- antifluorite Mg2Sn (Fm-3m): GW (G₀W₀@PBE) computed minimum direct band gap 2.023 eV; vs lab value: smallest direct gap 1.2 eV
- TaNbC2 (P-6m2), ordered, space group P-6m2, 100% unlike pairs: GGA-PBE (remark: doubtful) electronic density of states near the Fermi level (within about 0.4 eV) 0.446 states/eV per atom
- Al3P2As (P3m1): GFN1-xTB (tight binding) (remark: without LO-TO splitting) top zone-centre optical mode 414 cm⁻¹
- Hg4S3Te (Cm): PET-MAD-S 1.6 (machine-learned potential) (remark: without LO-TO splitting) top zone-centre optical mode 263 cm⁻¹
- InGa3N3As (P3m1): PET-OMAD-S (machine-learned potential) VRH shear modulus G 47.59 GPa, modulus of elasticity (Hill average) 125.8 GPa, elastic constant C11 172.7 GPa, elastic constant C12 96.44 GPa, elastic constant C13 72.30 GPa, elastic constant C33 235.4 GPa
- K2La2V3O10 (I4/mmm): PBE+U total magnetic moment per atom 0.18 μB/atom
- Mg2Zn3S5 (R3m), under biaxial strain of -1.5% in the (0001) plane: PET-MAD-S 1.6+D3(BJ) (machine-learned potential) atomic volume 20.1 A^3/atom
- Pb2HfSnO6 (P4/mmm), pressure: 2.5 GPa: GGA-PBEsol atomic volume 13.4 A^3/atom
- TaReS4 (P-6m2): r²SCAN electronic density of states near the Fermi level (within about 0.2 eV) 0.537 states/eV per atom, spin polarization near EF 20.12 %, largest local magnetic moment (spin contribution) 0.511 μB
- Ni2Cu5 (R-3m): MEAM (force field) bulk modulus B 154 GPa
- Sn3Ge4Te7 (C2/m), (010)-plane biaxial strain: +3%, cell clamped out of plane: PET-MAD-S 1.6 (machine-learned potential) strain energy 13.39 meV per atom, average in-plane stress (tensile positive) 2.188 GPa
- Pb2ZrRuO6 (P4/mmm): r²SCAN total magnetic moment per atom 0.22 μB/atom